Calculated properties

crystal & case & functional & remark & result \\
\hline
amorphous Ga-Zn mixed oxide with a molar Ga-to-Zn ratio of 1:1 & O atom (bonded to 1 Ga and 3 Zn; 3.52 Å from the defect) at an O vacancy holding two H (charge 0; as two H on metals; the missing O was bonded to 2 Ga and 1 Zn; nearest metals Ga at 1.7 Å, Ga at 2.9 Å, Ga at 3.1 Å, Zn at 3.6 Å and Ga at 3.7 Å) & r2SCAN meta-GGA & such values missed their lab check; a learned potential made the glass; includes a lasting rearrangement of the glass & oxygen-17 quadrupolar coupling C_Q -3.49 MHz; asymmetry parameter η of the electric field gradient tensor 0.36 \\
the reaction Ir(MeCp)(cod)* + O* → Ir(cyclo[CCH2CH2CHCHCH2CH2CH])(MeCp)* + OH* on Ir(111) precovered with 5.0 O per nm² & 1.61 nm² cell, cod: 1,5-cyclooctadiene & harmonic transition-state theory on rev-vdW-DF2 & this method missed its lab check on clean surfaces' barriers; may be too fast, as any rise to the separated fragments isn't counted & log10 of the forward rate constant in s⁻¹ at 200 °C, per site at unit coverages 3.0; log10 of the forward rate constant in s⁻¹ at 300 °C, per site at unit coverages 4.8; log10 of the forward rate constant in s⁻¹ at 400 °C, per site at unit coverages 6.1 \\